DFT results

Compound; Symmetry; System; Theory; Remark; Result; experimental value
Cd4GeS3Te2; I4mm, tetragonal; -; DFT-LDA; -; formation energy -0.37 eV per atom; -
MgSiO3; Cm, monoclinic; -; MACE-MPA-0 (machine-learned potential); -; lowest optical phonon at the zone centre (negative if imaginary) 82.10 cm⁻¹; -
CaSc2Si2O8; P-3c1; -2.4% biaxial strain in the (0001) plane; DFT (PBE); -; "energy relative to the unstrained cell 6.549 meV/atom; mean in-plane stress, positive in tension -2.860 GPa"; -
TiPbSr2O6; P4/mmm, tetragonal; -; DFT (PBEsol); -; "lattice constant a 4.073 Å; lattice constant c 8.103 Å; density 6.501 g/cm³; mean distance to the nearest neighbour 2.141 Å; shortest distance from Pb to another atom 2.037 Å"; -
Sb2MnFeO6; R3, rhombohedral; -; PET-OMat-S (machine-learned potential); -; volume 13.5 Å³ per atom; -
Sn2Cu3Co3; Pmm2, orthorhombic; uniaxially strained by -2.25% along [010]; MACE-MPA-0 (machine-learned potential); -; "energy relative to the unstrained cell 2.790 meV/atom; uniaxial stress, positive in tension -3.046 GPa"; -
PbGeAs2; R3m; -; DFT (PBEsol); doubtful; lattice constant c 18.35 Å; -
chalcopyrite AlCuS2; -; -; revPBE+D3(BJ); -; calculated band gap 1.58 eV; band gap 3.49 eV (chalcopyrite)